compound, space group, case, theory, remark, result
Al1 K1 O6 Ti2(110), C2/c, 13.5 Å thin film, MACE-MPA-0 (machine-learned potential), -, surface energy 0.5 J m-2
Na1 Rb1 S1, P4/nmm, "point defect Zn(Na), substitution level 1/8", WC, -, computed widest band gap in the vicinity of the Fermi level 1.925 eV; computed HOMO-LUMO gap 0.000 eV
Co5 Ni1 Se8, I-4m2, "neutral point defect Ni(Se) (next to 4 Co), relative to the pure elements, supercell of 28 atoms", r2SCAN, "doubtful: the cells may be in different spin or electronic states, so their differences needn't come from the stated change", formation energy 2.4 eV
Hg1 P2(100), P4_32_12, 7.9 Å thin film, HSEsol, doubtful: the gap is so narrow that the bands may be crossed or inverted, computed Eg 0.1 eV
ZrSn3S6Se2, P3m1, "As substituting for S (site 4 of 6), 1 in 18", DD-r²SCANH, -, computed widest band gap in the vicinity of the Fermi level 0.977 eV; computed HOMO-LUMO gap 0.977 eV; total magnetic moment per cell 1 μ_B; maximum site-projected spin moment 0.411 μ_B
Cu1 Ni1 Ru2(110), P4/mmm, 9.0 Å thin film, LDA, doubtful: it includes the strain energy of another functional's geometry, surface energy 2.9 J m-2
Pd3 Sr2, C2/c, "point defect Ba(Sr), substitution level 1/12", r2SCAN, -, N(E) within ~0.4 eV of EF 0.281 states/eV per atom
B2 Pd13, P-1, "point defect C(B), substitution level 1/4", HSE06, -, N(E) within ~0.4 eV of EF 0.471 states/eV per atom
Al1 Ni2 O4, I4_1/amd, "point defect Zn(Al), substitution level 1/4", r2SCAN, -, N(E) within ~0.4 eV of EF 0.385 states/eV per atom; spin polarization near the Fermi level 96.32 %; total magnetic moment per cell 11 μ_B; maximum site-projected spin moment 1.306 μ_B
Ge7SSe2Te4, Cm, "neutral Ge-on-Te antisite (site 4 of 4), 42-atom cell, from the pure elements", r2SCAN, -, formation energy 1.5 eV
As1 H1 Sr1(110), P2_1/m, 9.5 Å thin film, HSE06, -, computed direct band gap 1.613 eV
La1 O4 Ta1, C2/c, -, vdW-DF-cx, -, ΔEf -3.5 eV atom⁻¹